Computed values

Within r2SCAN+rVV10, hexagonal AuSn(10-11) grown on cubic Cu(111), coincidence cell 2 is found to have a W$_{sep}$ of 2.25 J m⁻², a shortest interatomic distance across the interface of 2.50 angstrom and an interfacial contact potential of -0.508 eV.

Within r2SCAN+rVV10, cubic Ag(111) grown on monoclinic NbSb$_2$(001), coincidence cell 4 is found to have a W$_{sep}$ of 2.00 J m⁻², a shortest interatomic distance across the interface of 2.79 angstrom and an interfacial contact potential of 0.841 eV.

Rh(111) on K-ended KMgF3(001) (cubic perovskite structure) was studied in r2SCAN+rVV10 (remark: this method failed a lab check: a work of adhesion's change between two substrates), where its W$_{sep}$ equals 0.390 J m⁻², its work of adhesion W$_{ad}$ (at most 2γ_metal) equals 0.389 J m⁻² and its Young–Dupré contact angle equals 149 degrees.

cubic Pb(100) grown on tetragonal SmSF(001) was studied in r2SCAN+rVV10 (remark: this method failed a lab check: work of separation), where its W$_{sep}$ equals 0.455 J m⁻².

Within r2SCAN+rVV10, hexagonal Zr(10-10) grown on rhombohedral NiS(11-20) is found to have a W$_{sep}$ of 4.08 J m⁻², a shortest interatomic distance across the interface of 2.40 angstrom and an interfacial contact potential of -1.84 eV.

Within r2SCAN+rVV10, orthorhombic Bi$_2$MoO$_6$(120) grown on monoclinic Ta$_2$O$_5$(100) is found to have a W$_{sep}$ of 0.969 J m⁻², a shortest interatomic distance across the interface of 2.01 angstrom and a dipole potential step across the interface of -0.821 eV.

Within r2SCAN+rVV10, hexagonal Sr(10-11) grown on orthorhombic SrSn(010) is found to have a W$_{sep}$ of 0.571 J m⁻², a shortest interatomic distance across the interface of 3.44 angstrom and an interfacial contact potential of 0.437 eV.

cubic Pt(111) grown on cubic Rh(111) was studied in r2SCAN+rVV10, where its W$_{sep}$ equals 4.50 J m⁻², its shortest interatomic distance across the interface equals 2.73 angstrom and its interfacial contact potential equals 0.554 eV.

Within r2SCAN+rVV10, monoclinic Ta$_2$O$_5$(100) grown on rhombohedral AlF$_3$(0001) is found to have a W$_{sep}$ of 1.41 J m⁻², a shortest interatomic distance across the interface of 1.76 angstrom and a dipole potential step across the interface of -1.94 eV.

Within r2SCAN+rVV10, Pm-3m HoHg(110) on Pm-3m TbHg(110) is found to have a W$_{sep}$ of 2.38 J m⁻², a shortest interatomic distance across the interface of 3.20 angstrom and an interfacial contact potential of 0.0684 eV.

Within r2SCAN+rVV10, rhombohedral RbLaS₂(10-14) with an orthorhombic Fe₃C(110) overlayer (remark: this method failed a lab check: work of separation) is found to have a W$_{sep}$ of 1.36 J m⁻².

Within r2SCAN+rVV10, cubic ThSe(100) grown on cubic YSb(100) is found to have a W$_{sep}$ of 0.804 J m⁻², a shortest interatomic distance across the interface of 3.12 angstrom and an interfacial contact potential of -1.30 eV.

a Ta(110) coating on Ti-terminated Ti$_3$AlC$_2$(0001) (312 MAX structure) was studied in r2SCAN+rVV10, where its W$_{sep}$ equals 4.67 J m⁻², its work of adhesion W$_{ad}$ (at most 2γ_metal) equals 4.67 J m⁻², its Young–Dupré contact angle equals 50.6 degrees and its metal–substrate distance equals 2.54 angstrom.

Within r2SCAN+rVV10, TiN(001) on Zr-ended SrZrO3(010) (orthorhombic perovskite structure) (remark: this method failed a lab check: a work of adhesion's change between two substrates) is found to have a W$_{sep}$ of 2.43 J m⁻² and a work of adhesion W$_{ad}$ (at most 2γ_metal) of 2.43 J m⁻².

tetragonal TiH$_2$(101) grown on tetragonal NbTe$_4$(100) was studied in r2SCAN+rVV10, where its W$_{sep}$ equals 0.839 J m⁻², its shortest interatomic distance across the interface equals 2.40 angstrom and its interfacial contact potential equals -0.731 eV.

tetragonal Si$_3$Ge(110) [diamond structure (100)] grown on tetragonal ZnAl$_2$Te$_4$(100) was studied in r2SCAN+rVV10, where its W$_{sep}$ equals 0.960 J m⁻², its shortest interatomic distance across the interface equals 2.39 angstrom and its dipole potential step across the interface equals -0.664 eV.

tetragonal Mo$_2$B(001) grown on cubic Ir$_2$P(100) was studied in r2SCAN+rVV10, where its W$_{sep}$ equals 6.85 J m⁻², its shortest interatomic distance across the interface equals 2.60 angstrom and its interfacial contact potential equals -0.232 eV.

Within r2SCAN+rVV10, tetragonal Cs$_2$HgO$_2$(001) grown on cubic InP(110) is found to have a W$_{sep}$ of 0.178 J m⁻², a shortest interatomic distance across the interface of 3.76 angstrom and a dipole potential step across the interface of -1.30 eV.

rhombohedral B$_6$As(01-12) grown on tetragonal CuGaS$_2$(101) was studied in r2SCAN+rVV10, where its W$_{sep}$ equals 1.92 J m⁻², its shortest interatomic distance across the interface equals 1.84 angstrom and its dipole potential step across the interface equals -0.142 eV.

Within r2SCAN+rVV10, monoclinic MoO$_2$(10-1) grown on cubic Li$_2$S(110) (remark: this method failed a lab check: work of separation) is found to have a W$_{sep}$ of 0.847 J m⁻².

orthorhombic ZrGeTe$_4$(010) grown on hexagonal SrIn$_2$P$_2$(0001) was studied in r2SCAN+rVV10, where its W$_{sep}$ equals 0.632 J m⁻², its shortest interatomic distance across the interface equals 2.79 angstrom and its dipole potential step across the interface equals 0.330 eV.

Within r2SCAN+rVV10, tetragonal CoF$_2$(110) grown on orthorhombic Ag$_3$PS$_4$(100) is found to have a W$_{sep}$ of 0.706 J m⁻², a shortest interatomic distance across the interface of 2.37 angstrom and a dipole potential step across the interface of 0.839 eV.

Within r2SCAN+rVV10, cubic PbTe(100) grown on cubic RbCl(100) is found to have a W$_{sep}$ of 0.351 J m⁻², a shortest interatomic distance across the interface of 3.43 angstrom and a dipole potential step across the interface of 0.934 eV.

Within r2SCAN+rVV10, R-3m Ba3P2O8(0001) on Pm-3m BaSnO3(100) is found to have a W$_{sep}$ of 0.734 J m⁻², a shortest interatomic distance across the interface of 2.15 angstrom and a dipole potential step across the interface of -1.72 eV.

Within r2SCAN+rVV10, Pnma GeSe(100) on P-62m CaP(10-10), fit 2 is found to have a W$_{sep}$ of 1.04 J m⁻², a shortest interatomic distance across the interface of 2.40 angstrom and a dipole potential step across the interface of 0.896 eV.

Within r2SCAN+rVV10, SiC(110) (F-43m) grown on cubic Bi$_4$Si$_3$O$_{12}$(110) is found to have a W$_{sep}$ of 1.95 J m⁻², a shortest interatomic distance across the interface of 1.65 angstrom and a dipole potential step across the interface of 0.946 eV.

hexagonal WC(10-10) grown on tetragonal MoB(001) was studied in r2SCAN+rVV10, where its W$_{sep}$ equals 4.84 J m⁻², its shortest interatomic distance across the interface equals 1.63 angstrom and its interfacial contact potential equals 0.940 eV.

Within r2SCAN+rVV10, tetragonal HgCdTe$_2$(001) [zincblende (100)] grown on monoclinic TaON(11-1) is found to have a W$_{sep}$ of 0.372 J m⁻², a shortest interatomic distance across the interface of 2.63 angstrom and a dipole potential step across the interface of -0.0238 eV.

Within r2SCAN+rVV10, rhombohedral RbErO$_2$(10-14) grown on rhombohedral NaTmS$_2$(0001) is found to have a W$_{sep}$ of 0.694 J m⁻², a shortest interatomic distance across the interface of 2.18 angstrom and a dipole potential step across the interface of 0.655 eV.

Within r2SCAN+rVV10, hexagonal C(0001) grown on monoclinic NbSb$_2$(001), coincidence cell 4 is found to have a W$_{sep}$ of 0.556 J m⁻², a shortest interatomic distance across the interface of 2.38 angstrom and an interfacial contact potential of 0.399 eV.

Within r2SCAN+rVV10, orthorhombic MoO$_3$(100) grown on cubic MgO(100) is found to have a W$_{sep}$ of 0.363 J m⁻², a shortest interatomic distance across the interface of 2.38 angstrom and a dipole potential step across the interface of 1.68 eV.

tetragonal Hf$_2$Ge(101) grown on orthorhombic AgCuS(100) was studied in r2SCAN+rVV10 (remark: this method failed a lab check: work of separation), where its W$_{sep}$ equals 2.46 J m⁻².